Relaxed structures from a DFT study of interstitial C at the coincidence interface of Al-terminated θ-CuAl2(001) with Ta-terminated WC-type TaN(0001)

They can include metastable forms and reference structures, such as a clean host or a free molecule. Learned potentials proposed many of the starting structures, and made any amorphous part.

A slab (Al62CCu31N45Ta60), relaxed in r2SCAN with the first 48 atoms held:
199
Lattice="6.0007 6.0007 0 -12.0015 6.0007 0 0 0 35.52" pbc="T T F"
N 1.68 2.054 13.746
N -9.531 5.256 13.701
N -1.928 5.659 13.749
N 5.671 6.046 13.747
N -4.745 6.469 13.737
N -7.523 7.259 13.728
N -5.535 9.249 13.729
N -1.137 2.862 13.8
N -3.934 3.651 13.75
N 3.668 4.057 13.757
N -6.737 4.447 13.77
N 0.883 4.844 13.791
N 2.879 6.842 13.792
N 0.071 7.654 13.776
N -2.721 8.462 13.771
Ta -2.366 4.076 15.233
Ta -5.137 4.861 15.187
Ta -7.973 5.676 15.172
Ta -0.339 6.023 15.22
Ta -10.721 6.429 15.155
Ta -3.154 6.846 15.186
Ta 1.687 8.048 15.224
Ta -8.712 8.436 15.191
Ta -3.969 9.682 15.174
Ta -6.727 10.421 15.196
Ta -1.525 1.22 15.271
Ta 0.488 3.234 15.269
Ta 2.478 5.23 15.32
Ta -5.948 7.657 15.251
Ta -1.124 8.832 15.311
Cu -6.841 4.748 17.242
Cu -3.059 8.53 17.239
Cu -9.945 7.494 17.337
Cu -5.804 11.642 17.342
Cu -2.603 2.602 17.419
Cu -0.912 4.29 17.423
Al -4.739 3.614 17.632
Al -9.335 5.018 17.601
Al -1.927 6.425 17.613
Al -4.758 6.456 17.589
Al 0.818 6.852 17.598
Al -8.035 9.699 17.561
Al -7.471 7.071 17.698
Al -5.394 9.16 17.7
Al -0.283 1.967 17.804
Al 1.44 4.119 17.8
Al 3.557 6.237 17.795
Al -1.16 8.836 18.72
Ta -1.534 1.257 6.513
Ta 0.467 3.257 6.513
Ta -2.331 4.054 6.514
Ta -5.13 4.853 6.507
Ta 2.467 5.257 6.514
Ta -7.932 5.655 6.5
Ta -0.33 6.055 6.515
Ta -10.735 6.457 6.503
Ta -3.13 6.854 6.507
Ta -5.932 7.655 6.5
Ta 1.669 8.055 6.515
Ta -8.734 8.458 6.504
Ta -1.129 8.854 6.508
Ta -3.931 9.655 6.5
Ta -6.734 10.458 6.504
N 1.665 2.059 7.98
N -1.133 2.856 7.989
N -3.932 3.654 7.987
N 3.665 4.058 7.981
N -6.732 4.454 7.979
N 0.868 4.856 7.99
N -9.534 5.257 7.973
N -1.931 5.655 7.987
N 5.665 6.058 7.98
N -4.732 6.455 7.978
N 2.867 6.856 7.99
N -7.534 7.257 7.973
N 0.069 7.655 7.988
N -2.731 8.455 7.979
N -5.534 9.258 7.973
Ta -1.528 1.251 9.416
Ta 0.472 3.252 9.415
Ta -2.326 4.05 9.414
Ta -5.126 4.849 9.405
Ta 2.473 5.251 9.417
Ta -7.927 5.65 9.396
Ta -0.326 6.05 9.416
Ta -10.729 6.452 9.398
Ta -3.125 6.85 9.405
Ta -5.927 7.65 9.397
Ta 1.674 8.05 9.416
Ta -8.729 8.452 9.401
Ta -1.125 8.849 9.409
Ta -3.927 9.65 9.396
Ta -6.729 10.452 9.401
N -9.531 5.253 10.846
N 1.668 2.058 10.859
N -1.13 2.853 10.879
N -3.93 3.651 10.87
N 3.667 4.057 10.863
N -6.73 4.449 10.861
N 0.871 4.853 10.88
N -1.928 5.653 10.87
N 5.666 6.056 10.86
N -4.731 6.454 10.858
N 2.871 6.853 10.88
N -7.53 7.255 10.851
N 0.07 7.653 10.875
N -2.726 8.454 10.861
N -5.531 9.254 10.851
Ta -1.529 1.252 12.337
Ta 0.471 3.251 12.336
Ta -2.327 4.05 12.325
Ta -5.129 4.849 12.31
Ta 2.473 5.251 12.34
Ta -7.926 5.649 12.295
Ta -0.324 6.051 12.329
Ta -10.73 6.453 12.293
Ta -3.126 6.852 12.31
Ta -5.928 7.652 12.303
Ta 1.673 8.048 12.329
Ta -8.728 8.453 12.305
Ta -1.126 8.85 12.333
Ta -3.925 9.65 12.295
Ta -6.73 10.452 12.305
Cu -3.776 1.971 19.349
Cu -9.16 8.401 19.327
Cu -6.736 10.847 19.308
Cu -6.339 5.271 19.447
Cu -0.311 5.452 19.362
Cu -3.56 8.006 19.457
Al -2.275 3.943 19.828
Al -10.63 6.302 19.878
Al -1.512 1.154 20.375
Al 0.527 3.175 20.404
Al -8.691 4.347 20.624
Al -5.478 9.165 20.639
Al -5.521 3.151 20.709
Al 3.39 4.293 20.7
Al -4.257 5.953 20.667
Al -7.399 7.215 20.667
Al 1.537 6.128 20.754
Al -1.458 7.21 20.762
Cu -6.434 11.243 21.642
Cu -3.462 2.212 21.723
Cu -0.551 5.121 21.737
Cu -9.517 8.092 21.655
Cu -6.524 5.179 21.82
Cu -3.51 8.175 21.835
Al 0.443 1.251 22.811
Al -1.451 3.146 22.95
Al -4.425 4.243 22.856
Al 1.532 4.19 22.893
Al 3.463 6.167 22.892
Al -7.454 9.162 22.874
Al -8.592 6.081 22.971
Al -2.559 6.095 22.961
Al -5.546 7.24 23.001
Al 0.43 7.182 23.032
Al -1.495 9.113 22.976
Al -4.503 10.206 23.043
Cu -3.528 2.263 24.108
Cu -9.495 8.157 24.074
Cu -6.55 11.268 24.073
Cu -6.399 5.092 24.203
Cu -0.473 5.16 24.235
Cu -3.538 8.201 24.278
Cu -5.915 9.035 24.902
Al 0.546 3.096 25.164
Al -10.537 6.176 25.203
Al -1.499 1.195 25.265
Al 3.604 4.094 25.337
Al -8.494 4.285 25.259
Al 1.623 6.04 25.345
Al -7.521 7.165 25.281
Al -0.067 8.665 25.431
Al -4.166 4.605 25.49
Al -2.039 6.632 25.473
Cu -1.903 3.646 25.616
Al -4.724 7.235 26.203
Cu -3.747 2.185 26.444
Cu -6.393 5.273 26.537
Cu -9.499 8.054 26.644
Cu -6.419 11.223 26.63
Cu -4.346 9.698 26.768
Al -0.495 4.948 27.147
Al -6.718 8.885 27.397
Al 2.025 4.248 27.542
Al 0.07 2.039 27.583
Al 3.779 6.381 27.774
Al -1.198 7.529 27.841
Al -3.076 5.602 27.852
Al -10.388 5.885 27.921
Al -7.934 6.665 28.049
Al -2.23 10.042 28.043
Al -5.209 3.655 28.102
Al -2.344 3.091 28.241
Al 1.251 6.798 28.15
C -6.665 5.034 28.595
Al -3.675 8.117 28.765
Al -5.508 6.539 28.883

A slab (Al62CCu31N45Ta60), relaxed in r2SCAN with the first 48 atoms held:
199
Lattice="6.0007 6.0007 0 -12.0015 6.0007 0 0 0 35.52" pbc="T T F"
N 1.68 2.054 13.746
N -9.531 5.256 13.701
N -1.928 5.659 13.749
N 5.671 6.046 13.747
N -4.745 6.469 13.737
N -7.523 7.259 13.728
N -5.535 9.249 13.729
N -1.137 2.862 13.8
N -3.934 3.651 13.75
N 3.668 4.057 13.757
N -6.737 4.447 13.77
N 0.883 4.844 13.791
N 2.879 6.842 13.792
N 0.071 7.654 13.776
N -2.721 8.462 13.771
Ta -2.366 4.076 15.233
Ta -5.137 4.861 15.187
Ta -7.973 5.676 15.172
Ta -0.339 6.023 15.22
Ta -10.721 6.429 15.155
Ta -3.154 6.846 15.186
Ta 1.687 8.048 15.224
Ta -8.712 8.436 15.191
Ta -3.969 9.682 15.174
Ta -6.727 10.421 15.196
Ta -1.525 1.22 15.271
Ta 0.488 3.234 15.269
Ta 2.478 5.23 15.32
Ta -5.948 7.657 15.251
Ta -1.124 8.832 15.311
Cu -6.841 4.748 17.242
Cu -3.059 8.53 17.239
Cu -9.945 7.494 17.337
Cu -5.804 11.642 17.342
Cu -2.603 2.602 17.419
Cu -0.912 4.29 17.423
Al -4.739 3.614 17.632
Al -9.335 5.018 17.601
Al -1.927 6.425 17.613
Al -4.758 6.456 17.589
Al 0.818 6.852 17.598
Al -8.035 9.699 17.561
Al -7.471 7.071 17.698
Al -5.394 9.16 17.7
Al -0.283 1.967 17.804
Al 1.44 4.119 17.8
Al 3.557 6.237 17.795
Al -1.16 8.836 18.72
Ta -1.534 1.257 6.514
Ta 0.467 3.257 6.513
Ta -2.331 4.054 6.514
Ta -5.13 4.853 6.507
Ta 2.467 5.257 6.514
Ta -7.932 5.655 6.5
Ta -0.331 6.055 6.515
Ta -10.735 6.457 6.503
Ta -3.13 6.854 6.507
Ta -5.932 7.655 6.5
Ta 1.67 8.055 6.515
Ta -8.734 8.458 6.504
Ta -1.129 8.854 6.508
Ta -3.931 9.655 6.5
Ta -6.734 10.458 6.504
N 1.665 2.059 7.98
N -1.133 2.856 7.989
N -3.932 3.654 7.987
N 3.666 4.059 7.981
N -6.732 4.454 7.979
N 0.868 4.856 7.99
N -9.534 5.257 7.973
N -1.931 5.655 7.987
N 5.665 6.059 7.98
N -4.732 6.455 7.978
N 2.868 6.856 7.99
N -7.534 7.257 7.973
N 0.069 7.655 7.988
N -2.731 8.455 7.979
N -5.534 9.258 7.973
Ta -1.528 1.251 9.416
Ta 0.472 3.252 9.416
Ta -2.326 4.05 9.414
Ta -5.126 4.849 9.405
Ta 2.473 5.251 9.417
Ta -7.927 5.65 9.396
Ta -0.326 6.05 9.416
Ta -10.729 6.452 9.399
Ta -3.125 6.85 9.405
Ta -5.927 7.651 9.397
Ta 1.674 8.05 9.416
Ta -8.729 8.452 9.401
Ta -1.125 8.849 9.409
Ta -3.926 9.65 9.396
Ta -6.729 10.452 9.401
N -9.531 5.253 10.846
N 1.668 2.058 10.859
N -1.13 2.853 10.879
N -3.93 3.651 10.87
N 3.667 4.057 10.863
N -6.73 4.449 10.861
N 0.871 4.853 10.88
N -1.928 5.653 10.87
N 5.666 6.056 10.86
N -4.731 6.454 10.858
N 2.871 6.853 10.88
N -7.53 7.255 10.851
N 0.07 7.653 10.875
N -2.726 8.454 10.862
N -5.531 9.254 10.851
Ta -1.529 1.252 12.337
Ta 0.471 3.251 12.337
Ta -2.327 4.05 12.325
Ta -5.129 4.849 12.311
Ta 2.473 5.251 12.34
Ta -7.926 5.649 12.295
Ta -0.324 6.051 12.329
Ta -10.73 6.453 12.294
Ta -3.126 6.852 12.31
Ta -5.928 7.652 12.303
Ta 1.673 8.048 12.329
Ta -8.728 8.453 12.305
Ta -1.126 8.85 12.333
Ta -3.925 9.65 12.295
Ta -6.73 10.452 12.306
Cu -9.153 8.391 19.321
Cu -6.734 10.829 19.286
Cu -3.785 1.98 19.352
Cu -0.327 5.452 19.374
Cu -6.331 5.255 19.457
Cu -3.541 7.989 19.462
Al -2.29 3.95 19.855
Al -10.622 6.291 19.878
Al -1.523 1.158 20.371
Al 0.519 3.178 20.397
Al -5.462 9.145 20.617
Al -2.68 10.331 20.629
Al -5.534 3.134 20.74
Al 3.364 4.318 20.655
Al -4.258 5.958 20.692
Al -7.388 7.199 20.661
Al 1.52 6.139 20.755
Al -1.471 7.213 20.78
Cu -9.512 8.109 21.648
Cu -6.417 11.24 21.582
Cu -3.47 2.203 21.738
Cu -0.56 5.133 21.751
Cu -6.51 5.162 21.845
Cu -3.513 8.166 21.859
Al 0.42 1.287 22.731
Al -7.454 9.171 22.786
Al -4.399 4.243 22.874
Al 1.506 4.18 22.901
Al -8.58 6.07 22.939
Al 3.443 6.148 22.875
Al -1.47 3.167 22.958
Al -2.551 6.137 23.037
Al -5.567 7.229 22.992
Al -1.487 9.092 23.001
Al 0.444 7.175 23.051
Al -4.506 10.14 23.056
Cu -6.523 11.261 23.962
Cu -3.516 2.271 24.142
Cu -9.47 8.193 24.07
Cu -6.381 5.072 24.248
Cu -0.499 5.138 24.23
Cu -3.564 8.152 24.362
Cu -6.086 8.944 24.876
Al -10.503 6.215 25.017
Al -1.434 1.258 25.126
Al 3.553 4.189 25.238
Al 0.654 3.205 25.316
Al -7.646 6.988 25.343
Al -2.544 10.269 25.288
Al 1.54 5.997 25.423
Al -0.167 8.492 25.476
Al -4.221 4.388 25.559
Al -2.158 6.425 25.657
Cu -1.828 3.696 25.83
Al -5.008 6.95 26.049
Cu -6.326 11.219 26.398
Cu -3.697 2.069 26.494
Cu -9.539 7.896 26.64
Cu -6.493 5.052 26.653
Cu -4.36 9.276 26.677
Al -6.774 9.06 27.355
Al 0.034 1.66 27.465
Al 3.751 6.108 27.478
Al -10.21 5.53 27.594
Al -0.29 4.544 27.674
Al -2.937 5.141 27.96
Al -1.115 7.267 27.993
Al -2.161 9.815 27.975
Al -5.183 3.281 28.136
Al 2.313 3.908 28.089
Al 1.38 6.576 28.279
C -8.363 8.502 28.313
Al -7.951 6.612 28.41
Al -3.752 7.665 28.425
Al -2.264 2.662 28.472
Al -5.508 5.758 28.899

A slab (Al62CCu31N45Ta60), relaxed in r2SCAN with the first 48 atoms held:
199
Lattice="6.0007 6.0007 0 -12.0015 6.0007 0 0 0 35.52" pbc="T T F"
N 1.68 2.054 13.746
N -9.531 5.256 13.701
N -1.928 5.659 13.749
N 5.671 6.046 13.747
N -4.745 6.469 13.737
N -7.523 7.259 13.728
N -5.535 9.249 13.729
N -1.137 2.862 13.8
N -3.934 3.651 13.75
N 3.668 4.057 13.757
N -6.737 4.447 13.77
N 0.883 4.844 13.791
N 2.879 6.842 13.792
N 0.071 7.654 13.776
N -2.721 8.462 13.771
Ta -2.366 4.076 15.233
Ta -5.137 4.861 15.187
Ta -7.973 5.676 15.172
Ta -0.339 6.023 15.22
Ta -10.721 6.429 15.155
Ta -3.154 6.846 15.186
Ta 1.687 8.048 15.224
Ta -8.712 8.436 15.191
Ta -3.969 9.682 15.174
Ta -6.727 10.421 15.196
Ta -1.525 1.22 15.271
Ta 0.488 3.234 15.269
Ta 2.478 5.23 15.32
Ta -5.948 7.657 15.251
Ta -1.124 8.832 15.311
Cu -6.841 4.748 17.242
Cu -3.059 8.53 17.239
Cu -9.945 7.494 17.337
Cu -5.804 11.642 17.342
Cu -2.603 2.602 17.419
Cu -0.912 4.29 17.423
Al -4.739 3.614 17.632
Al -9.335 5.018 17.601
Al -1.927 6.425 17.613
Al -4.758 6.456 17.589
Al 0.818 6.852 17.598
Al -8.035 9.699 17.561
Al -7.471 7.071 17.698
Al -5.394 9.16 17.7
Al -0.283 1.967 17.804
Al 1.44 4.119 17.8
Al 3.557 6.237 17.795
Al -1.16 8.836 18.72
Ta -1.534 1.257 6.514
Ta 0.467 3.257 6.513
Ta -2.331 4.054 6.514
Ta -5.13 4.853 6.507
Ta 2.467 5.257 6.514
Ta -7.932 5.655 6.5
Ta -0.331 6.055 6.515
Ta -10.735 6.458 6.503
Ta -3.13 6.854 6.507
Ta -5.932 7.655 6.5
Ta 1.669 8.055 6.515
Ta -8.734 8.458 6.504
Ta -1.129 8.854 6.508
Ta -3.931 9.655 6.5
Ta -6.734 10.458 6.504
N 1.665 2.059 7.98
N -1.133 2.856 7.989
N -3.932 3.654 7.987
N 3.666 4.059 7.981
N -6.732 4.454 7.979
N 0.868 4.856 7.99
N -9.534 5.257 7.973
N -1.931 5.655 7.987
N 5.665 6.059 7.98
N -4.732 6.455 7.978
N 2.868 6.856 7.99
N -7.534 7.257 7.973
N 0.069 7.655 7.988
N -2.731 8.455 7.979
N -5.534 9.258 7.973
Ta -1.528 1.251 9.416
Ta 0.472 3.252 9.416
Ta -2.326 4.05 9.414
Ta -5.126 4.849 9.405
Ta 2.473 5.251 9.417
Ta -7.927 5.65 9.396
Ta -0.326 6.05 9.416
Ta -10.729 6.452 9.399
Ta -3.126 6.85 9.405
Ta -5.927 7.651 9.397
Ta 1.674 8.05 9.416
Ta -8.729 8.452 9.401
Ta -1.125 8.849 9.409
Ta -3.926 9.65 9.396
Ta -6.729 10.452 9.401
N -9.531 5.253 10.846
N 1.668 2.058 10.859
N -1.13 2.853 10.879
N -3.93 3.651 10.87
N 3.667 4.057 10.863
N -6.73 4.449 10.861
N 0.871 4.853 10.88
N -1.928 5.653 10.87
N 5.666 6.056 10.86
N -4.731 6.454 10.858
N 2.871 6.853 10.88
N -7.53 7.255 10.851
N 0.07 7.653 10.875
N -2.726 8.454 10.861
N -5.532 9.254 10.851
Ta -1.529 1.252 12.337
Ta 0.471 3.251 12.336
Ta -2.327 4.05 12.325
Ta -5.129 4.849 12.311
Ta 2.473 5.251 12.34
Ta -7.926 5.649 12.295
Ta -0.324 6.051 12.329
Ta -10.73 6.453 12.293
Ta -3.126 6.853 12.31
Ta -5.928 7.652 12.303
Ta 1.673 8.048 12.33
Ta -8.728 8.453 12.305
Ta -1.126 8.85 12.333
Ta -3.925 9.65 12.295
Ta -6.73 10.452 12.306
Cu -3.778 1.959 19.346
Cu -9.149 8.396 19.32
Cu -6.736 10.837 19.298
Cu -6.297 5.273 19.438
Cu -0.338 5.452 19.385
Cu -3.531 8.02 19.471
Al -2.287 3.935 19.84
Al -10.615 6.293 19.89
Al -1.5 1.161 20.363
Al 0.531 3.184 20.409
Al -8.649 4.333 20.621
Al -5.452 9.165 20.633
Al -5.514 3.143 20.715
Al 3.381 4.301 20.686
Al -4.226 5.979 20.682
Al -7.38 7.215 20.651
Al 1.52 6.13 20.761
Al -1.458 7.229 20.804
Cu -9.505 8.082 21.644
Cu -6.413 11.252 21.608
Cu -3.443 2.204 21.717
Cu -0.555 5.136 21.782
Cu -6.472 5.195 21.804
Cu -3.492 8.182 21.886
Al 0.454 1.266 22.796
Al -4.369 4.239 22.835
Al -7.449 9.171 22.836
Al 1.537 4.168 22.906
Al 3.471 6.156 22.872
Al -1.459 3.158 22.971
Al -8.546 6.066 22.956
Al 0.432 7.186 23.042
Al -5.536 7.272 22.997
Al -1.465 9.144 22.979
Al -4.489 10.197 23.02
Al -2.556 6.139 23.084
Cu -6.503 11.286 24.018
Cu -3.542 2.241 24.117
Cu -9.483 8.131 24.077
Cu -6.317 5.136 24.177
Cu -0.48 5.181 24.291
Cu -3.554 8.241 24.388
Cu -5.973 9.051 24.905
Al -1.491 1.183 25.224
Al 0.569 3.054 25.193
Al 3.578 4.16 25.213
Al -10.406 6.069 25.155
Al -8.352 4.273 25.311
Al 1.634 6.024 25.341
Al -7.537 7.12 25.28
Al 0.006 8.69 25.438
Al -4.092 4.635 25.461
Cu -1.884 3.595 25.589
Al -2.034 6.74 25.632
Al -4.935 7.156 26.277
Cu -3.701 2.125 26.482
Cu -6.305 11.306 26.523
Cu -6.341 5.148 26.558
Cu -4.292 9.541 26.638
Cu -9.484 7.909 26.713
Al -0.448 4.958 27.034
Al -6.949 9.14 27.333
Al 0.133 1.735 27.535
Al 2.027 4.129 27.474
Al 3.812 6.177 27.679
Al -2.987 5.48 27.921
Al -10.216 5.666 27.997
Al -7.719 6.822 28.047
Al -4.996 3.462 28.1
Al -1.108 7.407 28.118
Al -2.113 2.977 28.158
Al -7.697 4.042 28.232
Al 1.339 6.634 28.183
C -3.607 9.924 28.587
Al -3.753 8.018 28.692
Al -5.483 5.928 28.939

A slab (Al62CCu31N45Ta60), relaxed in r2SCAN with the first 48 atoms held:
199
Lattice="6.0007 6.0007 0 -12.0015 6.0007 0 0 0 35.52" pbc="T T F"
N 1.68 2.054 13.746
N -9.531 5.256 13.701
N -1.928 5.659 13.749
N 5.671 6.046 13.747
N -4.745 6.469 13.737
N -7.523 7.259 13.728
N -5.535 9.249 13.729
N -1.137 2.862 13.8
N -3.934 3.651 13.75
N 3.668 4.057 13.757
N -6.737 4.447 13.77
N 0.883 4.844 13.791
N 2.879 6.842 13.792
N 0.071 7.654 13.776
N -2.721 8.462 13.771
Ta -2.366 4.076 15.233
Ta -5.137 4.861 15.187
Ta -7.973 5.676 15.172
Ta -0.339 6.023 15.22
Ta -10.721 6.429 15.155
Ta -3.154 6.846 15.186
Ta 1.687 8.048 15.224
Ta -8.712 8.436 15.191
Ta -3.969 9.682 15.174
Ta -6.727 10.421 15.196
Ta -1.525 1.22 15.271
Ta 0.488 3.234 15.269
Ta 2.478 5.23 15.32
Ta -5.948 7.657 15.251
Ta -1.124 8.832 15.311
Cu -6.841 4.748 17.242
Cu -3.059 8.53 17.239
Cu -9.945 7.494 17.337
Cu -5.804 11.642 17.342
Cu -2.603 2.602 17.419
Cu -0.912 4.29 17.423
Al -4.739 3.614 17.632
Al -9.335 5.018 17.601
Al -1.927 6.425 17.613
Al -4.758 6.456 17.589
Al 0.818 6.852 17.598
Al -8.035 9.699 17.561
Al -7.471 7.071 17.698
Al -5.394 9.16 17.7
Al -0.283 1.967 17.804
Al 1.44 4.119 17.8
Al 3.557 6.237 17.795
Al -1.16 8.836 18.72
Ta -1.534 1.257 6.513
Ta 0.467 3.257 6.513
Ta -2.331 4.054 6.514
Ta -5.13 4.853 6.507
Ta 2.467 5.257 6.514
Ta -7.932 5.655 6.5
Ta -0.33 6.055 6.515
Ta -10.735 6.457 6.503
Ta -3.13 6.854 6.507
Ta -5.932 7.655 6.5
Ta 1.67 8.055 6.515
Ta -8.734 8.458 6.504
Ta -1.129 8.854 6.508
Ta -3.931 9.655 6.5
Ta -6.734 10.458 6.504
N 1.665 2.059 7.98
N -1.133 2.856 7.989
N -3.932 3.654 7.987
N 3.666 4.058 7.981
N -6.732 4.454 7.979
N 0.868 4.856 7.99
N -9.534 5.257 7.973
N -1.931 5.655 7.987
N 5.665 6.059 7.98
N -4.732 6.455 7.978
N 2.868 6.856 7.99
N -7.534 7.257 7.973
N 0.069 7.655 7.988
N -2.731 8.455 7.979
N -5.534 9.258 7.973
Ta -1.528 1.251 9.416
Ta 0.472 3.252 9.415
Ta -2.326 4.05 9.414
Ta -5.126 4.849 9.405
Ta 2.473 5.251 9.417
Ta -7.927 5.65 9.396
Ta -0.326 6.05 9.416
Ta -10.729 6.452 9.399
Ta -3.125 6.85 9.405
Ta -5.927 7.651 9.397
Ta 1.674 8.05 9.416
Ta -8.729 8.452 9.401
Ta -1.125 8.849 9.409
Ta -3.926 9.65 9.396
Ta -6.729 10.452 9.401
N -9.531 5.253 10.846
N 1.668 2.058 10.859
N -1.13 2.853 10.879
N -3.93 3.651 10.87
N 3.667 4.057 10.863
N -6.73 4.449 10.861
N 0.871 4.853 10.88
N -1.928 5.653 10.87
N 5.666 6.056 10.86
N -4.731 6.454 10.858
N 2.871 6.853 10.88
N -7.53 7.255 10.851
N 0.071 7.653 10.875
N -2.726 8.454 10.861
N -5.531 9.254 10.851
Ta -1.529 1.252 12.337
Ta 0.471 3.251 12.337
Ta -2.327 4.05 12.325
Ta -5.129 4.849 12.31
Ta 2.473 5.251 12.34
Ta -7.926 5.649 12.295
Ta -0.324 6.051 12.329
Ta -10.73 6.453 12.293
Ta -3.126 6.852 12.31
Ta -5.928 7.652 12.303
Ta 1.673 8.048 12.329
Ta -8.728 8.453 12.305
Ta -1.126 8.85 12.333
Ta -3.925 9.65 12.295
Ta -6.73 10.452 12.305
Cu -9.162 8.399 19.316
Cu -6.73 10.851 19.308
Cu -3.78 1.976 19.35
Cu -6.309 5.271 19.441
Cu -0.327 5.456 19.371
Cu -3.547 8.004 19.457
Al -2.291 3.952 19.84
Al -10.622 6.296 19.891
Al -1.512 1.156 20.377
Al 0.52 3.184 20.397
Al -8.655 4.329 20.603
Al -7.403 7.215 20.643
Al -5.462 9.167 20.635
Al -5.516 3.154 20.72
Al 3.357 4.322 20.655
Al -4.222 5.953 20.676
Al 1.516 6.144 20.759
Al -1.46 7.216 20.771
Cu -9.541 8.095 21.638
Cu -6.437 11.24 21.643
Cu -3.456 2.208 21.728
Cu -0.558 5.126 21.757
Cu -6.498 5.195 21.812
Cu -3.501 8.189 21.848
Al 0.434 1.242 22.828
Al -7.513 9.171 22.783
Al 1.516 4.182 22.897
Al -4.375 4.257 22.86
Al -8.614 6.082 22.913
Al 3.451 6.145 22.891
Al -5.575 7.284 22.92
Al -1.455 9.122 22.943
Al -1.459 3.151 22.969
Al -2.541 6.161 23.021
Al 0.432 7.179 23.051
Al -4.519 10.176 23.069
Cu -3.536 2.256 24.117
Cu -9.514 8.147 24.083
Cu -6.529 11.236 24.082
Cu -6.304 5.181 24.192
Cu -0.514 5.178 24.268
Cu -3.574 8.199 24.334
Cu -6.171 8.897 24.818
Al -8.437 4.361 25.094
Al -1.507 1.19 25.227
Al 0.558 3.12 25.193
Al 3.529 4.131 25.24
Al -10.53 6.219 25.248
Al 1.589 6.04 25.331
Al -7.677 7.042 25.371
Al -0.195 8.603 25.519
Cu -1.906 3.611 25.628
Al -4.212 4.509 25.561
Al -2.185 6.54 25.626
Al -4.969 7.116 26.106
Cu -4.399 9.779 26.253
Cu -3.805 2.177 26.465
Cu -6.475 5.126 26.58
Cu -6.537 11.288 26.612
Cu -9.533 8.022 26.81
Al -0.54 4.919 27.182
Al -7.001 8.884 27.342
Al 0.008 1.968 27.54
Al 2.031 4.283 27.519
Al 3.657 6.461 27.729
Al -2.209 9.917 27.743
Al -5.212 3.565 28.127
Al -3.159 5.595 28.054
Al -10.48 5.657 28.051
Al -8.044 6.539 28.116
Al 1.128 6.777 28.128
Al -1.349 7.482 28.058
C -5.588 10.053 28.051
Al -2.346 3.102 28.256
Al -4.365 8.543 28.496
Al -5.613 6.245 28.778
